DFT results

CH3NCH2* dissociation to CH3NCH* + H* over Si-terminated TiSi(210) (lattice constants b < c < a) by RPBE//rev-vdW-DF2 (remark: not checked against measurements) -> reaction energy (each species adsorbed separately) 0.33 eV
BHF2_ads on tungsten (110) by RPBE//rev-vdW-DF2 (remark: the same calculation in rev-vdW-DF2 missed its lab check) -> adsorption energy (negative if bound) -0.60 eV, formation energy (against HF(g), BH3(g) and H2(g)) -3.32 eV
the gas-phase reaction [GaH]2 → 2 GaH by a collision-limit estimate on PBE0-D3(BJ) (remark: not checked against measurements) -> log10 of an upper bound on the high-pressure rate constant in s⁻¹ (200 °C) 1.6, log10 of an upper bound on the high-pressure rate constant in s⁻¹ (300 °C) 4.0, log10 of an upper bound on the high-pressure rate constant in s⁻¹ (400 °C) 5.7
otherwise hydrogen-terminated Si(110) surface, band of the symmetric Ge-H stretch of GeH3 bonded to Si (one mode per cell) at the reacting site before the step GeH3* → GeH* + H2(g) (at two bonded surface atoms (Si-GeH3 and Si-H)), 1.3 nm² cell by DFT (PBEsol) (remark: not checked against measurements) -> infrared intensity (per cell, field normal to the surface) 39 km/mol
amorphous form of Ga2O3, O atom (bonded to 3 Ga; 3.73 Å from the defect) at interstitial H (charge +1; as a hydroxyl; nearest metals Ga at 2.4 Å, Ga at 2.4 Å, Ga at 2.7 Å, Ga at 2.7 Å and Ga at 2.7 Å) by HSE06 on r2SCAN geometries (remark: such values missed their lab check; a learned potential made the glass) -> quadrupole coupling C_Q of ¹⁷O 5.40 MHz
gaseous TeO2Br2, name: dibromodioxotellurium by binary-encounter-Bethe (BEB) theory on Hartree-Fock orbitals with an ωB97M-V threshold (remark: not checked against measurements) -> electron-impact ionization rate coefficient (Maxwellian electrons, kT = 2 eV) 1.6e-16 m³/s, electron-impact ionization rate coefficient (Maxwellian electrons, kT = 3 eV) 1.7e-15 m³/s, electron-impact ionization rate coefficient (Maxwellian electrons, kT = 5 eV) 1.4e-14 m³/s, electron-impact ionization rate coefficient (Maxwellian electrons, kT = 10 eV) 8e-14 m³/s
the reaction SiH3OC(CH3)(CHC(CH3)(O))* → SiH2OC(CH3)(CHC(CH3)(O))* + H* on Co/Si-terminated CoSi2(110) by harmonic transition-state theory on RPBE//rev-vdW-DF2 (remark: it probably has a faster way to split) -> log10 of the backward rate constant in s⁻¹ (300 °C, per site at unit coverages) 4.6, log10 of the reaction probability per collision from the gas (300 °C) -8.6
monoclinic hafnium oxide (P2_1/c), technetium at the hafnium position, net spin 1 μB at charge +2 and 2 μB at charge +1 by hybrid DFT (HSE06) (remark: such energies were too low in their lab check) -> vertical emission energy if radiative (electron capture at charge +2) 3.70 eV, vertical photoionization energy (electron release from charge +1) 5.61 eV
substitution equilibrium [Ge(OH)6]²⁻ + H3PO4 ⇄ [Ge(HPO4)(OH)4]²⁻ + 2 H2O in aqueous medium, ligand, in any protonation state: phosphate by PBE0-D3(BJ)/SMD//B3LYP-D4 with 12 explicit outer waters (remark: not checked against measurements, and ωB97M-V/SMD's mean absolute error on binding constants is 1.8 log units) -> log10 of the equilibrium constant at 25 °C 9.2
a-In–Ga–Zn–O with cation ratio In:Ga:Zn = 4:2:3, In atom (neighbours O at 2.09, 2.14, 2.16, 2.16, 2.29 and 2.33 Å; nearest metal Zn at 2.99 Å), defect-free, quenched sample 3 by HSE06 ΔSCF on r2SCAN geometries (remark: not checked against measurements; a learned potential made the glass) -> core-level In 3d binding-energy shift (relative to its element's mean in the defect-free film) -0.43 eV
Mo(110)-(2×1)-O (θ = 1/2, 3-fold hollow sites), C atom (bonded to H and 2 N) of intact adsorbed imidazole, coverage 0.89 per nm² by r2SCAN+rVV10 (remark: at best metastable, as a reacted form is lower) -> bond length C-H 1.08 Å, bond length C-N 1.34 Å, height above the adsorbate-free surface's top heavy atom 1.6 Å
gaseous CH3CH2CHNHCH(CH3)CH2CH3 by ωB97M-V//ωB97X-D3(BJ) (remark: not checked against measurements) -> adiabatic ionization energy 4.93 eV
zinc oxide, complex of fluorine at the oxygen position and nitrogen at the oxygen position, in its lowest form at each charge by hybrid DFT (HSE06) (remark: not checked against measurements) -> relaxation volume (charge +1, Fermi level at the valence band top) 7.0 Å³, relaxation volume (charge +1, Fermi level at the conduction band bottom) 9.6 Å³, slope of the formation energy with tensile biaxial strain in the (001) plane (charge +1, Fermi level at the valence band top) -60 meV/%, slope of the formation energy with tensile strain under uniaxial stress along [100] (charge +1, Fermi level at the valence band top, minimum over orientations) -32 meV/%, slope of the formation energy with tensile strain under uniaxial stress along [100] (charge +1, Fermi level at the valence band top, maximum over orientations) 12 meV/%
gaseous GaMe(NCO), name: (isocyanato)(methyl)gallium by r2SCAN-D4//ωB97X-D3(BJ) (remark: not checked against measurements) -> vertical ionization energy 8.02 eV, adiabatic ionization energy 7.05 eV, vertical electron affinity 1.32 eV, adiabatic electron affinity 1.80 eV, anion vertical detachment energy 2.17 eV
β-Si3N4(0001) with 6.0 NH2 and 6.0 NH per nm², C atom (in C8H8O2Ru; bonded to H, 2 C and Ru; C-C 1.42 to 1.43 Å, C-Ru 2.16 Å; one of 2 alike) of the adsorbed product of the step Ru(chd)(CO)3 → Ru(chd)(CO)2* + CO (chd = 1,3-cyclohexadiene), coverage 0.67 per nm² by HSE06 ΔSCF on r2SCAN+rVV10 geometries (remark: not checked against measurements; the product may have lower forms) -> core-level C 1s binding-energy shift (relative to C bonded to H, 2 C and Ru in gaseous Ru(chd)(CO)3, 1.43, 1.51 and 2.22 Å from its heavy neighbours) -1.15 eV
oxygen vacancy in amorphous mixed In–Zn oxide, metal ratio In:Zn = 1:5, mean over O sites bonded to 3 In + 1 Zn by DFT (r2SCAN) (remark: a learned potential made the glass; not checked against measurements) -> energy relative to the average O site (charge +2) 0.04 eV
underdense amorphous InGaZnO4 of density 4.75 g/cm³, O atom (bonded to 2 In and 1 Zn at 1.90 to 2.09 Å), defect-free, quenched sample 7 by HSE06 on r2SCAN geometries (remark: such values missed their lab check; a learned potential made the glass) -> quadrupole coupling C_Q of ¹⁷O 5.04 MHz
a-In–Ga–Zn–O with cation ratio In:Ga:Zn = 1:3:6, O atom (bonded to 1 In, 1 Ga and 1 Zn; 3.88 Å from the defect) at an O vacancy (charge +2; the missing O was bonded to 2 In, 1 Ga and 1 Zn; nearest metals In at 2.0 Å, Zn at 2.2 Å, Ga at 2.3 Å, In at 2.7 Å and Zn at 3.3 Å) by DFT (r2SCAN) (remark: not checked against measurements; a learned potential made the glass; includes a lasting rearrangement of the glass; without the cell's charged background, about 0.2 eV higher per unit of positive charge; with the core hole its sign may differ) -> initial-state O 1s binding-energy shift (relative to its element's mean in the defect-free film) -0.16 eV, initial-state O 1s binding-energy shift (relative to the same atom without the defect) 0.14 eV
H-covered Ge(001)-2×1, band of the bend of GeH bonded to two Ge (the higher in wavenumber of 2 such; one mode per cell) at the reacting site after the step H* + H* → H2(g) (with both atoms from the first of two neighbouring top atoms that aren't dimerised (GeH-H and GeH-H); each site atom also has an outer H), 2.6 nm² cell by DFT (PBEsol) (remark: not checked against measurements; the product may have lower forms) -> infrared intensity (per cell, field normal to the surface) 0.1 km/mol
a-In–Ga–Zn–O with cation ratio In:Ga:Zn = 4:1:1, O atom (neighbours Ga at 1.81 Å (which has 4 O), In at 2.18 Å (6 O), In at 2.20 Å (5 O); 2.52 Å from the defect) at an O vacancy (charge +2; the missing O was bonded to 3 In and 1 Ga; nearest metals In at 2.2 Å, Ga at 2.2 Å, In at 2.4 Å, In at 2.7 Å and Zn at 3.0 Å), 1 eV broadening, energy scale calibrated to ZnO's measured peak by r2SCAN with a full core hole (remark: such values missed their lab check; a learned potential made the glass; includes a lasting rearrangement of the glass) -> onset of the O K-edge absorption (where the cross-section reaches 0.25 Mb) 531.39 eV, centroid of the O K-edge absorption (over 528 to 548 eV) 538.21 eV, peak energy of the O K-edge absorption (1st of 3 peaks) 533.2 eV, peak energy of the O K-edge absorption (2nd of 3 peaks) 538.9 eV, peak energy of the O K-edge absorption (3rd of 3 peaks) 546.3 eV
a-In–Ga–Zn–O with cation ratio In:Ga:Zn = 1:1:2, O atom (bonded to 1 In, 1 Ga and 1 Zn at 1.82 to 2.11 Å), defect-free, quenched sample 5 by HSE06 on r2SCAN geometries (remark: such values missed their lab check; a learned potential made the glass) -> quadrupole coupling C_Q of ¹⁷O 4.72 MHz
magnesium-doped tetragonal Hf0.5Zr0.5O2 (space group P42/nmc) with Mg on 3.12% of its cation sites and compensating vacancies on 1.56% of its O sites, clamped to the polar phase's (111) plane at +1% biaxial strain, in its own lowest orientation, one quasi-random Zr16Hf15MgO63 cell by r2SCAN+rVV10 (remark: this method missed its lab check; the tetragonal cell is distorted, and is tetragonal only on average) -> energy relative to the polar Pca21 film 30.2 meV per formula unit
gas-phase release of a singly charged oxygen cation from PtO2⁺ to form PtO by ωB97M-V//ωB97X-D3(BJ) (remark: not checked against measurements; unsure, as CCSD(T) disagrees; the double hybrid and the other functionals disagree; spin-contaminated) -> dissociation energy at 0 K 6.81 eV
isolated Ti atom on free-standing monolayer 1H-MoS2 stretched biaxially by 2%, with two closest-spaced S vacancies on opposite faces by HSE06+rVV10 on r2SCAN+rVV10 geometries (remark: not checked against measurements) -> barrier to pass through the sheet from where it lands 2.70 eV
otherwise uncovered (10-10) surface of GaN, reaction Ga(CH3)2* → GaCH3* + CH3* (decomposition of an adsorbed fragment; the group's CH3 moves to a surface Ga atom that is three or more bonds from its site, and its Ga atom bonds to a surface N atom that is two bonds from its site) at two bonded surface atoms (Ga-H and N-Ga(CH3)2), 1.32 nm² cell by transition-state theory on rev-vdW-DF2//r2SCAN+rVV10 (remark: r2SCAN+rVV10 missed its lab check on barriers) -> log10 of the rate constant of crossing the barrier in s⁻¹ (700 °C) 10.9, log10 of the rate constant of crossing the barrier in s⁻¹ (900 °C) 11.1, log10 of the rate constant of crossing the barrier in s⁻¹ (1100 °C) 11.3
SiClN(C(CH3)(NCH(CH3)2))(CH(CH3)2)* dissociation to SiCl* + iPr-MeAMD* over the nickel-terminated (100) facet of δ-Ni2Si (lattice constants b < a < c), iPr-amd: N,N'-diisopropylacetamidinate by RPBE//rev-vdW-DF2 -> activation barrier from the adsorbed reactant 0.82 eV
silicon carbide (F-43m), glide on (111) with slip vector 1/6[11-2], in the glide set, with 10×10²⁰ free holes per cm³ by DFT (r2SCAN) (remark: not checked against measurements) -> unstable stacking fault energy (relaxed only along the normal) 2528 mJ/m², fraction of the slip at the energy's maximum (relaxed only along the normal) 0.5, greatest restoring stress (relaxed only along the normal) 44.30 GPa, fault energy after the whole slip (relaxed only along the normal) 6.7 mJ/m²
Sc,F-codoped polar orthorhombic Hf0.5Zr0.5O2 (Pca2₁) with Sc on 6.25% of cation sites and F on 3.12% of anion sites, stress-free, one quasi-random Hf15Zr15Sc2O62F2 cell, uniform polarization reversal with the polar and spacer layers swapping roles by r2SCAN+rVV10 (remark: another path to the same state is lower) -> volume per cation site (at the transition state) 35.63 Å³, computed band gap (at the transition state) 5.07 eV
gas-phase dissociative ionization e⁻ + Co(EtCp)H → Co(EtCp)⁺ + H + 2 e⁻ by PBE0-D3(BJ)//ωB97X-D3(BJ) (remark: not checked against measurements) -> thermochemical threshold energy at 0 K 9.40 eV
wz-ZnO:Li,B with 25% Li and 25% B as percentages of all cation sites, stress-free, one quasi-random Zn24Li12B12O48 cell by DFT-LDA (remark: not checked against measurements) -> longitudinal sound speed along c at open circuit 5.17 km/s
gallium arsenide, native arsenic interstitial, charge +1, atom: As with 1 Ga at 2.30 Å and 2 As at 2.43 Å, part of the defect by PBEsol ΔSCF on r2SCAN geometries (remark: such values missed their lab check; one k-point can split like atoms by about 0.3 eV) -> core-level As 3d binding-energy shift (relative to the perfect crystal) 0.32 eV
two-atom system of uncharged Cl and Au in free space, lowest electronic state found, classical scattering by the repulsive part of the potential, by centre-of-mass energy by scalar-relativistic PBE0 (remark: not checked against measurements) -> momentum-transfer cross section (at 100 eV) 4.16 Å², momentum-transfer cross section (at 300 eV) 2.64 Å², momentum-transfer cross section (at 1000 eV) 1.46 Å², momentum-transfer cross section (at 3000 eV) 0.747 Å²